First-principles data

With PET-OMAD-S (machine-learned potential), we obtain for SiAl2 (I4/mmm) a formation energy of 0.1 eV/atom.